When tetragonal AlInAs2(001) [zincblende (100)] grown on monoclinic GaTe(20-1) is calculated with r2SCAN+rVV10, the work of separation is 0.218 J/m², the shortest distance across is 3.34 Å and the interface dipole is 0.379 eV. When Td-WTe2(001) grown on orthorhombic InBr(110) is calculated with r2SCAN+rVV10 (remark: this method failed a lab check: work of separation), the work of separation is 0.284 J/m². When P63/mmc Lu(0001) on Pnma MoGe2(001), fit 3 is calculated with r2SCAN+rVV10, the work of separation is 3.76 J/m², the shortest distance across is 2.72 Å and the contact potential is -1.85 eV. When antifluorite Na2O(110) grown on tetragonal Si3Ge(112) [diamond structure (110)] is calculated with r2SCAN+rVV10, the work of separation is 2.05 J/m², the shortest distance across is 1.72 Å and the interface dipole is -3.81 eV. We ran r2SCAN+rVV10 on I4/mmm WSi2(001) on Im-3m Ir3Ge7(100) and found that its work of separation is 2.65 J/m², its shortest distance across is 2.37 Å and its contact potential is -0.0466 eV. When cubic Li3Sb(111) grown on hexagonal MoTe2(0001) is calculated with r2SCAN+rVV10, the work of separation is 0.389 J/m², the shortest distance across is 2.75 Å and the interface dipole is -0.878 eV. We ran r2SCAN+rVV10 on rutile RuO2(100) grown on fcc Ni(110) and found that its work of separation is 2.70 J/m², its shortest distance across is 1.85 Å and its contact potential is 1.51 eV. We ran r2SCAN+rVV10 on monoclinic Nb2O5(100) grown on orthorhombic InGaN2(010) [wurtzite (10-10)] and found that its work of separation is 1.28 J/m², its shortest distance across is 2.11 Å and its interface dipole is 1.21 eV. We ran r2SCAN+rVV10 on a Sb(0001) coating on LiNbO3(11−20) (lithium niobate type) (remark: this method failed a lab check: a work of adhesion's change between two substrates) and found that its work of separation is 0.320 J/m² and its work of adhesion (at most twice the metal's surface energy) is 0.319 J/m². We ran r2SCAN+rVV10 on hexagonal Si3N4(0001) grown on trigonal MgCl2(0001) and found that its work of separation is 0.256 J/m², its shortest distance across is 3.20 Å and its interface dipole is 0.538 eV. When Im-3m Nb(110) on P42/mnm SnO2(100) is calculated with r2SCAN+rVV10 (remark: this method failed a lab check: work of separation), the work of separation is 4.38 J/m². When cubic Ag2O(110) grown on tetragonal BaTiO3(110) is calculated with r2SCAN+rVV10, the work of separation is 1.04 J/m², the shortest distance across is 2.18 Å and the interface dipole is 0.0379 eV. We ran r2SCAN+rVV10 on Pm-3m ThTe(100) on I4/mcm Nb5Si3(110) and found that its work of separation is 3.48 J/m², its shortest distance across is 2.81 Å and its contact potential is -0.429 eV. We ran r2SCAN+rVV10 on orthorhombic RbO(001) grown on monoclinic Ga2O3(100) and found that its work of separation is 0.466 J/m², its shortest distance across is 3.04 Å and its interface dipole is -2.93 eV. We ran r2SCAN+rVV10 on cubic ZrB12(100) grown on tetragonal TiAl(001) and found that its work of separation is 5.74 J/m², its shortest distance across is 2.06 Å and its contact potential is -0.0415 eV. When Fm-3m CdF2(111) on Cm AlGa3N4(010) [wurtzite (11-20)] is calculated with r2SCAN+rVV10, the work of separation is 1.55 J/m², the shortest distance across is 1.74 Å and the interface dipole is 0.145 eV.